Calculations on the (11-20) surface plane of hexagonal ZrNbW2N4 in P-6m2 (7.3 Å film) with HSE06 (remark: doubtful: it includes the strain energy of another functional's geometry) yield a surface energy of 2.16 J/m^2.

With HSE06, we obtain for the (100) surface plane of tetragonal YGeS in I4/mmm (5.6 Å film) a computed VBM–CBM gap of 0.00 eV.